Calculated properties

Si–H cleavage reaction of SiF$_3$-H with HF$_2$⁻ in water, 3 additional explicit waters, etchant concentration 1 mol/L, associative mechanism, alternative to the lowest-energy path located / ωB97M-V/C-PCM//B3LYP-D4 (remark: this method missed its lab check; rough, as a constrained structure stands in for a saddle) / free energy of activation ΔG$_{act}$ (25 °C, max. rise from reactants or any prior minimum) 35.4 kJ/mol
O-deficient, Sr-doped monoclinic ZrO$_2$ (P21/c), 6.25% of cation sites holding Sr and 3.12% of O sites empty for charge neutrality, Zr$_{30}$Sr$_2$O$_{62}$ SQS supercell, one configuration, matched to the polar phase's (001) plane at 0% biaxial strain, own lowest-energy orientation / r2SCAN+rVV10 / density (ρ) 5.739 g cm⁻³ / effective polar phonon frequency 336 cm-1
a-SiO$_2$ (4.1 OH/nm²), reaction O-H* + AlCl3 → O-AlCl2* + HCl, lateral cell area: 1.45 nm² / HSE06-D3(BJ)//r2SCAN+rVV10 (remark: r2SCAN+rVV10 missed its lab check on barriers; one patch of a glass that a learned potential made; the adsorbed and transition states count from slightly different forms of the surface; the slab has a lower form) / activation barrier from the adsorbed state 0.77 eV
TS for O penetration into the Co/Si-terminated CoSi(100) surface, 1.3 O/nm², most stable subsurface site at depth ≤ 2.15 Å ↔ most stable site at depth 2.15–4.3 Å / rev-vdW-DF2 / O local-mode frequency, lower of two normal to the migration path, host frozen 335 cm-1 / higher frequency of the two O modes orthogonal to the reaction coordinate in a rigid host 720 cm-1
iridium monosilicide (IrSi) (Pnma), Ir–Si vacancy pair / RPBE (remark: not checked against measurements; the perfect crystal would probably distort at 0 K; the crystal distorts easily, so it may depend on the cell; may not be converged with the cell's size) / E$_{bind}$ (energy cost of separating the pair) for Si vacancy and Ir vacancy 0.58 eV
aqueous conversion of [Al(C3H7NO2)(OH)(H2O)4]²⁺ (octahedral, singlet, ligand bound by 1 carboxyl O, protonated at amine N) to [Al(C3H6NO2)(H2O)4]²⁺ (octahedral, singlet, ligand bound by 1 amine N and 1 carboxyl O), balanced by liquid water; ligand, in any protonation state: L-alaninate / PBE0-D3(BJ)/SMD//B3LYP-D4 with no outer waters (remark: not checked against measurements) / standard Gibbs energy change at 25 °C -3.8 kJ/mol
clean (100) surface of TiN, reaction HfCp(OMe)3 → C8H13HfO3* + H* (by C-H scission, with the H going to the surface's N; HfCp(OMe)3 = (cyclopentadienyl)trimethoxohafnium), lateral cell area: 1.16 nm² / r2SCAN+rVV10 (remark: crowded by its periodic images) / Bader partial charge on the reacting Ti atom in the transition-state structure 1.79 e / Bader partial charge on the reacting N atom in the transition-state structure -1.75 e / Bader partial charge on the reacting C atom in the transition-state structure -0.56 e / Bader partial charge on the reacting H atom in the transition-state structure 0.36 e
gas-phase reaction e + GeCl(NH$_2$)$_2$ → NH$_2$⁺ + GeCl(NH$_2$) + 2e / PBE0-D3(BJ)//ωB97X-D3(BJ) (remark: not checked against measurements) / 0 K thermochemical threshold energy 12.57 eV
Ni at the Σ3 (111)[1-10] symmetric tilt grain boundary in bcc W, one solute atom per 0.70 nm² / r2SCAN meta-GGA (remark: not checked against measurements) / free-surface segregation energy, ΔE$_{seg}$^FS, relative to substitutional solute in bulk W, for the lowest-energy site on either fracture surface (negative = segregation favored) -1.84 eV
bulk Co (P63/mmc), etch reaction Co(s) + 4 CO(g) → Co(CO)4(g) / RPBE//r2SCAN+rVV10 (remark: only r2SCAN+rVV10 has a lab check's verdict) / energy of the overall reaction per atom removed -2.11 eV
periclase (magnesium oxide), interstitial carbon, charge state 0, 2 unpaired spins, defect concentration 1e20 cm⁻³ / r2SCAN + T-matrix and Boltzmann transport (remark: this method missed its lab check; leaves out scattering by the defect's spin or reorientation) / mode-averaged phonon-defect scattering rate at ν = 2 THz 7.5 ns⁻¹ / mode-averaged phonon-defect scattering rate at ν = 3 THz 54 ns⁻¹ / mode-averaged phonon-defect scattering rate at ν = 4 THz 190 ns⁻¹ / mode-averaged phonon-defect scattering rate at ν = 6 THz 180 ns⁻¹ / mode-averaged phonon-defect scattering rate at ν = 8 THz 220 ns⁻¹ / mode-averaged phonon-defect scattering rate at ν = 12 THz 210 ns⁻¹
NbCp2 adsorbed on Si-terminated NbSi2(10-12) / optB88-vdW//rev-vdW-DF2 (remark: the same calculation in rev-vdW-DF2 missed its lab check) / formation energy referenced to solid Nb and gas-phase CH$_4$ and H$_2$ 9.54 eV